Relaxed structures from a DFT study of interstitial P in ScAl7N8 (Cm)

They can include metastable forms and reference structures, such as a clean host or a free molecule. Learned potentials proposed many of the starting structures, and made any amorphous part.

A periodic cell (Al28N32PSc4, charge -1), relaxed in r2SCAN with forces of up to 0.21 eV/Å left:
65
Lattice="-5.0116 6.3218 5.4805 5.0116 6.3218 -5.4805 -5.0257 6.3218 -5.484" pbc="T T T"
Al 0.045 10.986 -8.111
N -0.647 9.405 -7.384
Al -2.466 12.615 -7.383
Al -2.533 9.407 -7.329
N -0.563 12.615 -7.335
Sc 0.079 9.226 -5.475
N 2.176 9.428 -5.464
Al -4.987 9.518 -5.493
N -3.092 9.477 -5.548
Sc -4.964 12.615 -5.473
N -2.89 12.615 -5.539
Al -4.987 15.712 -5.493
N -3.092 15.753 -5.549
Al -0.823 6.293 -5.374
N 2.778 6.293 -4.949
Al -2.406 10.993 -4.689
Al -2.406 14.236 -4.689
N -0.528 11.05 -4.607
Al -2.745 7.952 -4.47
N -5.624 10.973 -4.518
N -5.624 14.257 -4.518
N -0.899 7.856 -4.358
Al 2.776 8.013 -4.398
N -5.355 8.07 -4.425
N -5.355 17.16 -4.426
N -3.06 10.948 -2.93
N -3.06 14.281 -2.929
Al -5.001 11.046 -2.752
Al 0.009 11.02 -2.814
Al -5.001 14.185 -2.753
Al -0.019 4.721 -2.735
N 1.914 4.671 -2.715
Al -0.018 7.865 -2.736
N 1.915 7.915 -2.717
N -3.112 4.692 -2.602
Al -4.966 7.923 -2.63
N -3.111 7.894 -2.603
Al -2.484 12.615 -2.246
N -0.623 12.615 -2.056
N -5.751 12.616 -1.952
N -0.604 6.293 -1.908
N -5.658 9.503 -1.904
Al -7.608 12.614 -1.936
Al -2.425 3.099 -1.837
N -0.532 3.111 -1.835
Al -2.494 6.293 -1.81
Al -7.544 9.501 -1.848
Al -2.424 9.487 -1.838
N -0.531 9.474 -1.835
P -3.685 12.614 -0.409
Al -4.984 6.293 -0.015
N -3.046 6.294 0.012
N -2.836 9.48 0.015
Sc -4.932 9.682 0.007
N -7.94 12.615 -0.019
Sc -0.17 12.615 -0.004
Al -2.469 4.719 0.911
N -5.539 7.857 0.874
Al -2.469 7.869 0.911
Al -7.758 10.956 1.011
Al -2.237 10.894 1.084
N -5.911 11.052 1.124
N -3.125 4.706 2.698
Al -5.003 7.888 2.666
N -3.125 7.878 2.698

A periodic cell (Al56N64PSc8, charge -1), relaxed in r2SCAN with forces of up to 0.36 eV/Å left:
129
Lattice="-10.0372 -6.3218 -0.0035 10.0372 -6.3218 0.0035 0.0141 -6.3218 10.9645" pbc="T T T"
Sc -0.003 -12.644 0.019
N -2.944 -9.487 0.005
Al 0.026 -9.477 0.031
Al -4.998 -6.322 0
N -3.035 -6.322 -0.002
Al 5.061 -6.322 0.015
N 7.009 -6.322 0.032
N -2.944 -3.158 0.004
Al 0.026 -3.166 0.03
Al 2.567 -7.924 0.832
Al 2.567 -4.72 0.832
Al 2.538 -11.08 0.921
Al -7.499 -7.885 0.918
Al -2.464 -7.917 0.93
Al -2.464 -4.727 0.93
Al -2.454 -11.049 0.951
N -0.574 -10.961 1.002
N -0.593 -7.992 0.971
Al 7.583 -7.917 0.954
N -5.62 -7.804 0.959
N 4.449 -7.812 0.96
N -5.62 -4.84 0.959
N 4.45 -4.832 0.96
N -0.592 -4.651 0.971
N -0.574 -1.682 1.002
N 1.955 -7.983 2.574
N 1.956 -4.66 2.573
Al -4.958 -11.078 2.725
N 1.946 -11.049 2.744
N -8.092 -7.916 2.741
Al -5.022 -7.899 2.713
N -3.131 -7.915 2.718
Al 0.037 -7.897 2.741
Al 5.079 -7.888 2.729
Al -5.022 -4.746 2.713
N -3.132 -4.729 2.718
Al 0.038 -4.747 2.74
N -3.057 -11.072 2.755
Al 0.034 -11.033 2.77
Al -10.003 -7.933 2.766
N 6.98 -7.895 2.758
Al 2.575 -6.322 3.237
N -5.638 -6.322 3.525
Al -2.535 -6.322 3.533
N -0.699 -6.322 3.524
N 4.422 -6.322 3.494
Al 2.507 -12.644 3.625
Al -7.45 -9.507 3.621
N -5.541 -9.49 3.628
Al -2.491 -9.472 3.635
N -0.606 -9.458 3.563
Al 2.587 -9.459 3.624
N 4.496 -9.476 3.632
Al 7.546 -9.494 3.638
N -0.606 -3.186 3.563
Al -2.445 -12.644 3.679
N -0.521 -12.644 3.651
P 1.387 -6.32 5.077
Sc -4.959 -6.322 5.442
N -2.976 -12.644 5.482
Al 0.029 -12.644 5.496
N 1.996 -12.644 5.473
N -7.872 -9.472 5.48
N -3.052 -9.482 5.459
N 2.165 -9.492 5.484
Al 5.075 -9.518 5.471
N 6.986 -9.484 5.462
Al -4.963 -9.447 5.468
Sc 0.073 -9.321 5.495
N -2.841 -6.322 5.471
Sc 4.861 -6.322 5.531
Sc 0.073 -3.323 5.494
Al -0.727 -6.321 5.581
N 2.769 -6.323 6.077
Al -2.463 -14.211 6.395
N -0.553 -14.185 6.413
Al 2.575 -14.212 6.397
Al -2.463 -11.077 6.395
N -0.553 -11.103 6.412
Al 2.575 -11.075 6.396
N 4.477 -11.019 6.457
Al 7.436 -10.982 6.505
N -5.425 -10.843 6.521
N 4.613 -8.122 6.525
Al -2.601 -7.983 6.501
N -5.56 -7.946 6.453
Al -7.294 -10.914 6.567
Al 2.744 -8.052 6.572
N -0.8 -7.878 6.616
N -0.8 -4.764 6.616
N -3.014 -14.247 8.249
Al 0.033 -14.22 8.188
N 1.955 -14.21 8.207
Al 5.009 -14.235 8.249
Al 0.033 -11.068 8.188
N 1.955 -11.078 8.207
Al 5.01 -11.052 8.249
N -3.014 -11.041 8.248
Al 0.013 -17.398 8.26
Al -4.906 -14.268 8.253
N -8.121 -11.03 8.269
Al -4.907 -11.02 8.252
N 6.891 -11.042 8.307
N -3.146 -7.924 8.304
Al 0.013 -7.888 8.26
N 1.916 -7.936 8.274
N -0.586 -12.644 8.995
N -5.657 -9.48 9.039
N 4.379 -9.486 9.042
Al 2.498 -15.794 9.129
Al -7.45 -12.644 9.079
N -5.514 -12.644 9.11
Al -2.463 -12.644 9.109
Al 2.567 -12.643 9.107
N 4.472 -12.644 9.149
Al 7.517 -12.644 9.141
Al 2.498 -9.494 9.129
N -0.633 -6.322 9.063
Al -2.412 -15.806 9.156
N -0.511 -15.793 9.163
Al -2.413 -9.482 9.155
N -0.511 -9.494 9.162
N 1.984 -15.823 10.944
N -7.958 -12.644 10.927
Sc 0.006 -12.644 10.946
N 2.079 -12.643 10.918
N 1.984 -9.464 10.944
Sc -4.993 -15.798 10.952
Sc -4.993 -9.489 10.952

A periodic cell (Al28N32PSc4, charge +1), relaxed in r2SCAN with forces of up to 0.28 eV/Å left:
65
Lattice="-5.0116 6.3218 5.4805 5.0116 6.3218 -5.4805 -5.0257 6.3218 -5.484" pbc="T T T"
Al 0.078 11.02 -8.122
N -0.632 9.445 -7.391
Al -2.516 9.433 -7.3
Al -2.446 12.637 -7.335
N -0.536 12.636 -7.319
Sc 4.912 6.313 -5.469
Sc 0.018 9.395 -5.459
N 2.115 9.399 -5.465
Al -4.963 9.523 -5.493
N -3.061 9.481 -5.511
Sc -4.998 12.636 -5.485
N -2.924 12.637 -5.506
Al -4.96 15.751 -5.49
N -3.055 15.794 -5.506
Al -0.786 6.327 -5.424
N 2.763 6.318 -4.911
Al -2.441 11.029 -4.657
Al -2.441 14.242 -4.653
Al -2.644 7.966 -4.468
N -5.637 10.971 -4.533
N -0.566 11.123 -4.544
N -5.636 14.302 -4.533
N -0.77 7.871 -4.408
N -5.383 8.074 -4.43
N -5.384 17.199 -4.428
Al 2.792 8.089 -4.311
N -3.084 10.978 -2.877
N -3.086 14.288 -2.869
Al -5.018 11.039 -2.782
Al 0.039 11.045 -2.778
Al -5.02 14.233 -2.781
Al 0.021 4.744 -2.728
N 1.94 4.699 -2.671
Al 0.017 7.889 -2.726
N 1.937 7.933 -2.668
N -3.066 4.711 -2.634
Al -4.935 7.93 -2.641
N -3.07 7.918 -2.629
Al -2.414 12.63 -2.309
N -0.587 12.636 -2.011
N -0.592 6.315 -1.928
N -5.643 9.506 -1.912
Al -7.567 12.636 -1.937
N -5.676 12.636 -1.919
Al -2.413 3.123 -1.828
N -0.519 3.134 -1.83
Al -2.473 6.315 -1.817
Al -7.527 9.52 -1.817
Al -2.413 9.507 -1.828
N -0.517 9.498 -1.824
P -3.523 12.652 -0.393
Al -4.984 6.315 0.002
N -3.045 6.315 0.008
Sc -4.994 9.554 0.02
N -2.898 9.553 0.015
N -7.88 12.639 -0.01
Al -2.477 4.732 0.91
N -5.579 7.828 0.937
Al -2.476 7.899 0.91
Al -7.645 10.992 1.009
N -5.765 11.096 1.063
Al -2.218 10.865 1.164
N -3.093 4.726 2.711
Al -4.973 7.906 2.703
N -3.092 7.903 2.711

A periodic cell (Al28N32PSc4, charge +1, atomic moments summing to 1.2 μB), relaxed in r2SCAN with forces of up to 0.10 eV/Å left:
65
Lattice="-5.0116 6.3218 5.4805 5.0116 6.3218 -5.4805 -5.0257 6.3218 -5.484" pbc="T T T"
Al 0.072 11.019 -8.118
N -0.626 9.443 -7.384
Al -2.51 9.439 -7.302
Al -2.439 12.637 -7.331
N -0.532 12.638 -7.318
Sc 4.919 6.315 -5.465
Sc 0.042 9.37 -5.459
N 2.141 9.428 -5.46
Al -4.963 9.529 -5.488
N -3.061 9.491 -5.508
Sc -4.987 12.637 -5.48
N -2.912 12.637 -5.504
Al -4.962 15.746 -5.487
N -3.06 15.783 -5.508
Al -0.887 6.316 -5.437
N 2.69 6.316 -4.942
Al -2.429 11.03 -4.654
Al -2.429 14.244 -4.655
N -0.556 11.112 -4.551
Al -2.662 7.976 -4.461
N -5.618 10.979 -4.52
N -5.618 14.296 -4.52
N -0.783 7.849 -4.411
N -5.377 8.069 -4.433
N -5.378 17.206 -4.433
Al 2.793 8.086 -4.345
N -3.069 11 -2.855
N -3.069 14.275 -2.856
Al -5.016 11.049 -2.765
Al 0.046 11.032 -2.786
Al -5.016 14.226 -2.764
N 1.947 4.706 -2.685
Al 0.019 4.751 -2.732
Al 0.018 7.88 -2.732
N 1.947 7.925 -2.686
N -3.074 4.71 -2.624
Al -4.939 7.934 -2.638
N -3.074 7.922 -2.624
Al -2.369 12.637 -2.314
Al -7.595 12.637 -1.955
N -0.56 12.637 -2.01
N -0.59 6.315 -1.923
N -5.637 9.51 -1.904
N -5.712 12.637 -1.918
Al -2.406 3.129 -1.819
N -0.512 3.141 -1.829
Al -2.472 6.316 -1.814
Al -7.521 9.513 -1.822
Al -2.405 9.502 -1.818
N -0.511 9.49 -1.829
P -3.621 12.64 -0.397
Al -4.976 6.315 0.005
N -3.036 6.316 0.012
N -2.871 9.524 0.021
Sc -4.969 9.582 0.022
N -7.911 12.637 -0.015
Al -2.461 4.737 0.912
N -5.567 7.84 0.93
Al -2.46 7.894 0.913
Al -7.673 10.977 1.019
Al -2.219 10.868 1.135
N -5.794 11.103 1.069
N -3.092 4.719 2.709
Al -4.965 7.92 2.695
N -3.092 7.911 2.709

A periodic cell (Al28N32PSc4, charge -2, atomic moments summing to 0.4 μB), relaxed in r2SCAN with forces of up to 0.25 eV/Å left:
65
Lattice="-5.0116 6.3218 5.4805 5.0116 6.3218 -5.4805 -5.0257 6.3218 -5.484" pbc="T T T"
Al 0.062 10.99 -8.098
N -0.609 9.382 -7.401
Al -2.436 12.637 -7.365
Al -2.496 9.411 -7.329
N -0.537 12.637 -7.338
N -2.964 6.316 -5.452
Sc 0.092 9.207 -5.487
N 2.178 9.438 -5.454
Al -4.965 9.537 -5.475
N -3.067 9.484 -5.546
N -2.817 12.637 -5.529
Al -4.965 15.738 -5.474
N -3.067 15.791 -5.546
Al -0.85 6.315 -5.353
Sc -4.904 12.637 -5.322
N 2.76 6.315 -5.003
Al -2.363 10.996 -4.689
Al -2.363 14.278 -4.689
N -0.487 11.053 -4.628
N -5.645 10.949 -4.505
N -5.646 14.325 -4.505
Al -2.741 7.969 -4.438
Al 2.792 8.024 -4.397
N -5.34 8.076 -4.418
N -5.34 17.199 -4.418
N -0.889 7.869 -4.319
N -2.963 10.887 -2.929
N -2.963 14.388 -2.929
Al -0.003 11.032 -2.818
Al -4.927 11.187 -2.772
Al -4.927 14.088 -2.772
N 1.95 4.695 -2.708
Al 0.009 4.757 -2.699
Al 0.009 7.874 -2.699
N 1.949 7.936 -2.708
N -3.095 4.733 -2.572
N -3.095 7.898 -2.572
Al -4.949 7.962 -2.618
Al -2.534 12.637 -2.331
N -0.644 12.638 -2.085
N -5.62 9.571 -1.921
Al -7.648 12.637 -1.899
Al -2.387 3.15 -1.816
N -0.498 3.145 -1.812
Al -2.446 6.315 -1.773
N -0.553 6.316 -1.843
Al -7.507 9.541 -1.849
Al -2.387 9.481 -1.816
N -0.498 9.487 -1.812
N -5.83 12.637 -1.847
P -3.707 12.637 -0.458
Al -4.968 6.316 -0.016
N -3.036 6.315 0.034
N -2.833 9.515 0.026
Sc -4.919 9.746 -0.007
Sc -0.18 12.637 -0.026
Al -2.47 4.731 0.929
N -5.498 7.9 0.853
Al -2.47 7.899 0.929
Al -7.753 10.983 1.043
Al -2.219 10.928 1.083
N -5.9 11.083 1.161
N -3.138 4.731 2.713
Al -5.015 7.921 2.662
N -3.139 7.9 2.713

A periodic cell (Al28N32PSc4, charge +2, atomic moments summing to 0.6 μB), relaxed in r2SCAN with forces of up to 0.12 eV/Å left:
65
Lattice="-5.0116 6.3218 5.4805 5.0116 6.3218 -5.4805 -5.0257 6.3218 -5.484" pbc="T T T"
Al 0.077 11.027 -8.126
N -0.629 9.454 -7.392
Al -2.511 9.442 -7.296
Al -2.436 12.637 -7.317
N -0.528 12.637 -7.311
Al -0.89 6.317 -5.458
Sc 4.945 6.315 -5.463
Sc 0.017 9.418 -5.463
N 2.112 9.411 -5.466
Al -4.962 9.523 -5.492
N -3.055 9.485 -5.496
Sc -5.007 12.637 -5.487
N -2.932 12.637 -5.494
Al -4.961 15.752 -5.491
N -3.054 15.79 -5.496
N 2.668 6.316 -4.953
Al -2.452 11.035 -4.645
Al -2.451 14.238 -4.645
Al -2.631 7.974 -4.465
N -5.628 10.968 -4.526
N -0.581 11.13 -4.524
N -5.628 14.306 -4.525
N -0.729 7.843 -4.44
N -5.4 8.06 -4.44
N -5.4 17.214 -4.439
Al 2.788 8.115 -4.318
Al -5.032 11.038 -2.774
N -3.086 11.007 -2.823
Al 0.054 11.031 -2.773
Al -5.032 14.237 -2.773
N -3.086 14.267 -2.823
N 1.95 4.711 -2.676
Al 0.029 4.754 -2.732
Al 0.028 7.878 -2.731
N 1.95 7.919 -2.675
N -3.062 4.708 -2.642
Al -4.935 7.926 -2.646
N -3.063 7.922 -2.641
Al -2.332 12.636 -2.358
Al -7.589 12.637 -1.961
N -0.546 12.637 -1.994
N -0.594 6.316 -1.934
N -5.64 9.499 -1.912
N -5.692 12.637 -1.909
Al -2.406 3.133 -1.818
N -0.512 3.145 -1.832
Al -2.472 6.315 -1.819
Al -7.522 9.51 -1.815
Al -2.405 9.498 -1.818
N -0.511 9.486 -1.831
P -3.579 12.643 -0.413
Al -4.984 6.315 0.013
N -3.042 6.315 0.009
Sc -4.994 9.534 0.017
N -2.9 9.54 0.014
N -7.891 12.637 -0.013
Al -2.468 4.736 0.91
Al -2.468 7.894 0.91
N -5.593 7.822 0.956
Al -7.64 10.979 1.015
N -5.738 11.113 1.038
Al -2.224 10.837 1.161
N -3.085 4.716 2.71
Al -4.958 7.922 2.707
N -3.085 7.914 2.71

A periodic cell (Al56N64PSc8, charge +1, atomic moments summing to 1.2 μB), relaxed in r2SCAN with forces of up to 0.11 eV/Å left:
129
Lattice="-10.0372 -6.3218 -0.0035 10.0372 -6.3218 0.0035 0.0141 -6.3218 10.9645" pbc="T T T"
N -2.911 -9.468 0.02
Al 0.052 -9.513 0.002
Sc -5.007 -9.425 0.015
Al -5.857 -6.321 0.023
Sc -0.117 -6.322 0.046
N 2.007 -6.322 0.005
Al 5.03 -6.322 0.025
N 6.994 -6.322 0.011
Sc -5.007 -3.218 0.015
N -2.91 -3.176 0.02
Al 0.051 -3.131 0.003
N -2.383 -6.322 0.595
Al -2.465 -11.076 0.936
Al 2.527 -7.882 0.937
Al 7.572 -7.889 0.939
Al 2.527 -4.762 0.937
N -0.568 -11.003 0.98
Al 2.436 -10.975 1.019
N -0.437 -8.09 1.044
Al -7.601 -7.99 1.015
N 4.427 -7.832 0.962
N 4.427 -4.812 0.962
N -0.438 -4.554 1.044
N -0.568 -1.641 0.979
Al -2.279 -8.107 1.147
N -5.751 -7.853 1.062
N -5.752 -4.79 1.062
Al -2.279 -4.537 1.146
N -3.086 -11.074 2.743
Al 5.033 -7.891 2.731
N 6.952 -7.891 2.747
Al 5.033 -4.752 2.731
Al -0.015 -11.047 2.771
N 1.88 -11.042 2.804
N -8.157 -7.923 2.8
Al -5.011 -7.882 2.767
N -3.102 -7.921 2.813
Al 0.091 -7.936 2.798
N 1.977 -7.921 2.779
Al 10.022 -7.918 2.774
Al -5.011 -4.76 2.767
N -3.102 -4.722 2.813
Al 0.091 -4.706 2.798
N 1.976 -4.723 2.779
N 4.402 -6.322 3.53
Al -2.462 -12.643 3.639
N -0.655 -9.483 3.565
N -5.665 -6.321 3.558
Al 2.526 -6.322 3.648
N -0.655 -3.16 3.565
N -0.552 -12.643 3.671
Al 2.485 -12.644 3.657
Al -7.454 -9.481 3.675
N -5.548 -9.483 3.666
Al -2.536 -9.499 3.674
Al 2.584 -9.484 3.678
N 4.489 -9.482 3.669
Al 7.501 -9.466 3.677
Al -2.443 -6.322 3.663
N -0.519 -6.321 3.652
N -2.964 -12.644 5.46
Al 0.029 -12.644 5.508
N 1.979 -12.644 5.509
Sc 5.006 -12.644 5.496
N -7.976 -9.472 5.483
Al -5.006 -9.478 5.508
N -3.061 -9.466 5.489
Sc -0.003 -9.485 5.486
N 2.061 -9.494 5.486
Al 5.031 -9.487 5.511
N 6.976 -9.499 5.492
Sc 10.034 -9.48 5.489
N -2.966 -6.322 5.482
Al 0.017 -6.322 5.508
N 1.974 -6.322 5.496
Sc 4.995 -6.322 5.47
Al -2.472 -14.249 6.332
Al -2.472 -11.038 6.332
Al 2.558 -14.235 6.433
Al 2.558 -11.053 6.433
Al 7.55 -11.082 6.429
Al -7.502 -11.042 6.405
N -5.626 -10.968 6.448
Al -2.487 -7.883 6.425
Al 2.535 -7.924 6.409
N -0.595 -14.129 6.469
N -0.595 -11.158 6.469
N 4.437 -10.968 6.485
N -5.601 -7.997 6.482
N 4.411 -7.998 6.451
N -0.608 -7.811 6.457
N -0.607 -4.833 6.457
N -3.091 -14.28 8.119
N -3.091 -11.008 8.12
Al 0.07 -14.224 8.219
N 1.958 -14.216 8.24
Al 0.07 -11.063 8.219
N 1.958 -11.072 8.24
N -8.149 -11.045 8.203
Al -5.022 -11.046 8.2
Al 5.046 -11.043 8.247
Al -4.991 -7.922 8.243
N -3.078 -7.921 8.248
Al -0.008 -7.899 8.21
N 1.888 -7.921 8.207
Al 5.016 -7.92 8.203
Al -0.008 -4.745 8.21
N 6.959 -11.045 8.251
Al -2.367 -12.644 8.638
Al -7.579 -12.644 8.992
N -5.709 -12.644 9.028
N -0.577 -12.644 8.996
N -5.633 -9.499 9.043
N 4.404 -9.467 9.047
N -0.616 -6.322 9.031
Al -2.435 -15.793 9.131
N -0.529 -15.795 9.137
Al 2.519 -15.808 9.119
Al 7.525 -12.644 9.127
Al -2.435 -9.494 9.13
N -0.529 -9.492 9.136
Al 2.519 -9.48 9.119
Al 2.57 -12.644 9.156
N 4.489 -12.644 9.15
P -3.599 -12.643 10.548
Sc -9.976 -12.644 10.942
N -7.842 -12.644 10.949
N 1.98 -15.8 10.956
N 1.98 -9.488 10.956

A periodic cell (Al28N32PSc4, charge +1, net moment 2 μB), relaxed in HSE06 with forces of up to 0.23 eV/Å left:
65
Lattice="-5.0116 6.3218 5.4805 5.0116 6.3218 -5.4805 -5.0257 6.3218 -5.484" pbc="T T T"
Al 0.067 11.017 -8.119
N -0.625 9.441 -7.377
Al -2.511 9.44 -7.306
Al -2.439 12.637 -7.339
N -0.532 12.637 -7.315
Sc 4.923 6.315 -5.458
Sc 0.044 9.37 -5.464
N 2.131 9.423 -5.457
Al -4.964 9.531 -5.484
N -3.059 9.49 -5.508
Sc -4.986 12.638 -5.482
N -2.919 12.637 -5.512
Al -4.965 15.743 -5.484
N -3.06 15.785 -5.508
Al -0.893 6.315 -5.434
N 2.688 6.315 -4.948
Al -2.426 11.035 -4.656
Al -2.427 14.24 -4.656
N -0.549 11.103 -4.556
Al -2.657 7.978 -4.455
N -5.611 10.987 -4.517
N -5.612 14.288 -4.517
N -0.778 7.854 -4.42
N -5.374 8.063 -4.438
N -5.374 17.211 -4.438
Al 2.798 8.089 -4.339
N -3.069 11.001 -2.859
N -3.068 14.274 -2.859
Al -5.016 11.048 -2.758
Al 0.041 11.034 -2.785
Al -5.016 14.226 -2.759
N 1.943 4.704 -2.687
Al 0.013 4.754 -2.733
Al 0.013 7.877 -2.732
N 1.942 7.927 -2.686
N -3.077 4.707 -2.62
Al -4.944 7.936 -2.638
N -3.077 7.923 -2.62
Al -2.354 12.638 -2.347
Al -7.593 12.637 -1.958
N -0.553 12.637 -1.994
N -0.591 6.315 -1.914
N -5.637 9.511 -1.896
N -5.71 12.637 -1.908
Al -2.408 3.125 -1.816
N -0.512 3.143 -1.828
Al -2.475 6.315 -1.811
Al -7.524 9.514 -1.825
Al -2.409 9.506 -1.817
N -0.514 9.488 -1.829
P -3.618 12.64 -0.404
Al -4.978 6.316 0.009
N -3.035 6.315 0.018
N -2.882 9.531 0.023
Sc -4.968 9.583 0.016
N -7.916 12.638 -0.013
Al -2.457 4.731 0.911
N -5.562 7.85 0.924
Al -2.458 7.9 0.911
Al -7.668 10.975 1.025
Al -2.214 10.864 1.141
N -5.788 11.099 1.061
N -3.095 4.721 2.706
Al -4.971 7.918 2.695
N -3.095 7.911 2.707

A periodic cell (Al28N32PSc4, charge -1), relaxed in HSE06:
65
Lattice="-5.0116 6.3218 5.4805 5.0116 6.3218 -5.4805 -5.0257 6.3218 -5.484" pbc="T T T"
Al 0.04 10.98 -8.111
N -0.643 9.399 -7.376
Al -2.466 12.615 -7.39
Al -2.533 9.405 -7.328
N -0.561 12.615 -7.336
Sc 0.078 9.23 -5.474
N 2.165 9.427 -5.463
Al -4.99 9.518 -5.488
N -3.094 9.47 -5.548
Sc -4.965 12.615 -5.476
N -2.897 12.615 -5.547
Al -4.99 15.711 -5.488
N -3.094 15.76 -5.548
Al -0.823 6.293 -5.37
N 2.778 6.293 -4.946
Al -2.403 10.992 -4.697
Al -2.403 14.238 -4.697
N -0.524 11.045 -4.612
Al -2.739 7.95 -4.465
N -5.619 10.981 -4.518
N -5.619 14.249 -4.518
N -0.894 7.861 -4.361
Al 2.774 8.013 -4.393
N -5.357 8.065 -4.428
N -5.357 17.165 -4.428
N -3.058 10.949 -2.941
N -3.058 14.281 -2.941
Al -4.999 11.047 -2.75
Al 0.007 11.021 -2.817
Al -0.023 4.72 -2.734
N 1.912 4.666 -2.713
Al -0.022 7.866 -2.734
N 1.912 7.92 -2.713
Al -4.999 14.182 -2.75
N -3.114 4.69 -2.599
Al -4.971 7.927 -2.631
N -3.114 7.896 -2.599
Al -2.473 12.615 -2.268
N -0.614 12.615 -2.046
N -0.602 6.293 -1.902
N -5.655 9.509 -1.896
Al -7.606 12.615 -1.933
N -5.749 12.615 -1.946
Al -2.427 3.093 -1.836
N -0.534 3.109 -1.832
Al -2.494 6.293 -1.81
Al -7.544 9.503 -1.847
Al -2.426 9.493 -1.837
N -0.533 9.477 -1.832
P -3.673 12.614 -0.419
Al -4.987 6.293 -0.014
N -3.048 6.293 0.011
N -2.847 9.481 0.018
Sc -4.933 9.678 0.007
N -7.951 12.615 -0.015
Sc -0.177 12.615 0.001
Al -2.467 4.717 0.911
N -5.535 7.863 0.868
Al -2.467 7.869 0.911
Al -7.751 10.958 1.015
Al -2.237 10.895 1.088
N -5.905 11.047 1.119
N -3.124 4.709 2.698
Al -5.004 7.887 2.663
N -3.124 7.877 2.698

A periodic cell (Al28N32PSc4, charge +1), relaxed in HSE06:
65
Lattice="-5.0116 6.3218 5.4805 5.0116 6.3218 -5.4805 -5.0257 6.3218 -5.484" pbc="T T T"
Al 0.076 11.018 -8.123
N -0.628 9.442 -7.385
Al -2.516 9.43 -7.302
Al -2.446 12.637 -7.334
N -0.535 12.636 -7.316
Sc 4.912 6.313 -5.462
Sc 0.013 9.4 -5.459
N 2.102 9.391 -5.464
Al -4.965 9.521 -5.49
N -3.061 9.476 -5.512
Sc -5 12.636 -5.487
N -2.932 12.637 -5.507
Al -4.961 15.753 -5.486
N -3.054 15.799 -5.504
Al -0.785 6.33 -5.423
N 2.758 6.32 -4.914
Al -2.442 11.027 -4.661
Al -2.442 14.243 -4.655
Al -2.639 7.966 -4.463
N -5.634 10.976 -4.536
N -0.565 11.119 -4.545
N -5.632 14.297 -4.536
N -0.765 7.876 -4.414
N -5.385 8.067 -4.432
N -5.385 17.205 -4.431
Al 2.795 8.095 -4.301
N -3.085 10.978 -2.883
N -3.086 14.285 -2.872
Al -5.021 11.039 -2.782
Al 0.038 11.046 -2.776
Al -5.023 14.232 -2.781
Al 0.019 4.746 -2.731
N 1.94 4.696 -2.667
Al 0.014 7.888 -2.727
N 1.936 7.936 -2.661
N -3.066 4.709 -2.63
Al -4.938 7.932 -2.641
N -3.071 7.92 -2.625
Al -2.399 12.627 -2.338
N -0.581 12.635 -1.997
N -0.591 6.315 -1.923
N -5.641 9.509 -1.905
Al -7.565 12.636 -1.939
N -5.674 12.635 -1.912
Al -2.413 3.117 -1.827
N -0.519 3.135 -1.83
Al -2.474 6.315 -1.817
Al -7.528 9.523 -1.817
Al -2.414 9.511 -1.827
N -0.519 9.496 -1.824
P -3.51 12.655 -0.406
Al -4.987 6.315 0.006
N -3.046 6.315 0.008
Sc -4.999 9.55 0.019
N -2.911 9.561 0.016
N -7.886 12.639 -0.009
Al -2.475 4.729 0.907
N -5.577 7.832 0.937
Al -2.475 7.902 0.906
Al -7.637 10.994 1.014
N -5.756 11.095 1.053
Al -2.215 10.86 1.171
N -3.092 4.727 2.708
Al -4.974 7.903 2.705
N -3.092 7.902 2.706

A periodic cell (Al28N32PSc4, charge +1, net moment 2 μB), relaxed in DD-RSH-CAM with forces of up to 0.26 eV/Å left:
65
Lattice="-5.0116 6.3218 5.4805 5.0116 6.3218 -5.4805 -5.0257 6.3218 -5.484" pbc="T T T"
Al 0.067 11.016 -8.123
N -0.627 9.442 -7.38
Al -2.513 9.441 -7.305
Al -2.437 12.637 -7.338
N -0.531 12.637 -7.315
Sc 4.924 6.315 -5.459
Sc 0.042 9.374 -5.465
N 2.131 9.424 -5.456
Al -4.964 9.53 -5.481
N -3.06 9.492 -5.508
Sc -4.987 12.638 -5.483
N -2.919 12.637 -5.513
Al -4.965 15.744 -5.481
N -3.06 15.783 -5.507
Al -0.895 6.315 -5.43
N 2.688 6.316 -4.946
Al -2.426 11.036 -4.655
Al -2.427 14.239 -4.655
N -0.552 11.106 -4.554
Al -2.652 7.981 -4.455
N -5.611 10.986 -4.517
N -5.612 14.289 -4.518
N -0.777 7.854 -4.422
N -5.379 8.063 -4.439
N -5.379 17.211 -4.439
Al 2.797 8.089 -4.339
N -3.068 11.004 -2.858
N -3.068 14.272 -2.858
Al -5.018 11.046 -2.76
Al 0.043 11.035 -2.786
Al -5.018 14.228 -2.761
N 1.942 4.704 -2.687
Al 0.01 4.755 -2.734
Al 0.009 7.876 -2.734
N 1.942 7.927 -2.687
N -3.079 4.707 -2.622
Al -4.945 7.937 -2.643
N -3.08 7.923 -2.622
Al -2.35 12.638 -2.351
Al -7.586 12.638 -1.958
N -0.552 12.637 -1.997
N -0.594 6.315 -1.916
N -5.639 9.51 -1.899
N -5.707 12.637 -1.906
Al -2.406 3.126 -1.816
N -0.513 3.143 -1.828
Al -2.478 6.315 -1.813
Al -7.526 9.513 -1.824
Al -2.407 9.504 -1.817
N -0.514 9.488 -1.828
P -3.61 12.639 -0.397
Al -4.978 6.316 0.01
N -3.034 6.315 0.018
N -2.882 9.529 0.024
Sc -4.971 9.578 0.015
N -7.913 12.638 -0.011
Al -2.454 4.732 0.913
N -5.564 7.847 0.927
Al -2.455 7.9 0.913
Al -7.663 10.972 1.026
Al -2.215 10.864 1.141
N -5.788 11.099 1.059
N -3.095 4.722 2.708
Al -4.969 7.918 2.694
N -3.095 7.91 2.708
